HSE06 gives Ba2TaPt4Si3 (P-4m2, no. 115) an average volume per atom of 19.9 Å3/atom.